Simulation summary

TiMoN2, (10-10)-cut slab, with a thickness of about 7 Å | PBEsol | work function: 4.3 eV
trigonal Gd3Sc4InO12 (space group P3m1, no. 156) | MACE-MPA-0 (machine-learned potential) | highest Γ-point phonon frequency of the simulation cell: 587.9 cm^-1
monoclinic ordered PtS0.25Se1.75 (space group Pm, no. 6) | r²SCAN+D3(BJ) | calculated VBM–CBM gap: 0.0 eV
hexagonal Mg3Au (space group P63/mmc, no. 194), point defect Hg(Au), substitution level 1/8 | rSCAN (remark: doubtful: it includes the strain energy of another functional's geometry) | substitutional energy: 0.9 eV
Pb2ZrTiO6 (space group Pm) | PBEsol | a-axis length: 4.012 Å | length of lattice vector b: 7.941 Å | c-axis length: 4.264 Å
tetragonal PtNiAl2 (space group I4/mmm, no. 139) | PBEsol | elastic stiffness c33: 183.6 GPa | elastic stiffness c44: 99.25 GPa | ν_VRH: 0.376 | longitudinal sound velocity vl (polycrystalline): 5.002 km s⁻¹ | S-wave velocity of the polycrystalline material: 2.232 km s⁻¹ | Debye temperature derived from elastic moduli: 317.4 K
beta-platinum(II) iodide | PBEsol | ΔHf: -0.3 eV/atom [experiment: PtI2 (phase not stated): formation enthalpy = -17 kJ/mol (298.15 K)]
CuPt-ordered InP0.5As0.5, (11-20) surface, 10.6 Å thick layer | PBEsol | calculated Eg^dir: 0.865 eV
rhombohedral ordered Ge0.25Si0.75 (space group R3m, no. 160), neutral point defect Si(Ge), 28-site supercell, μ_Si at the Si-rich limit | SevenNet-0 (machine-learned potential) | ΔEf: 0.0 eV
anatase-type ZrO2 (space group I41/amd), (110) surface, 7.1 Å film | PBE | valence band maximum below the vacuum level: 5.9 eV
orthorhombic ordered Sn0.5Ge0.5O2 (space group Cmmm, no. 65), (100) surface, 16.3 Å thick layer | PBE0@PBE | calculated Eg^dir: 2.772 eV
orthorhombic zinc orthovanadate (space group Cmce, no. 64), point defect Ga(Zn) (site 1 of 2), substitution level 1/6 | PBE | a-axis length: 6.142 Å | length of lattice vector b: 11.66 Å | c-axis length: 8.360 Å | ⟨dNN⟩ (dopant site, 6-fold coordination): 2.033 Å | relative change in mean atomic volume: -0.704 %